Calculated properties

transition-state theory on HSE06-D3(BJ)//r2SCAN+rVV10 predicts that the reaction MoO2Cl2 → MoO2Cl* + Cl* on aminated monoclinic HfO2(001), with 3.8 bridging NH2 and 3.8 bridging OH per nm² (1.06 nm² cell, gas at 10 Pa) (remark: r2SCAN+rVV10 missed its lab check on sticking probabilities; a lower path may exist; the product can fall back, so it assumes a further step that takes 1 s; the slab has a lower form) has a log10 of the net rate per site in s⁻¹, ignoring competing reactions (150 °C) of -5.2, a log10 of the net rate per site in s⁻¹, ignoring competing reactions (250 °C) of -4.2, a log10 of the net rate per site in s⁻¹, ignoring competing reactions (350 °C) of -3.6 and a log10 of the net rate per site in s⁻¹, ignoring competing reactions (450 °C) of -3.2.